- BaPbCu4O4 (I-4m2): SG4 (remark: doubtful: the cell and its end members may not have kept one structure) energy of mixing from BaCu2O2 and PbCu2O2 in the I41/amd structure -7.197 meV/atom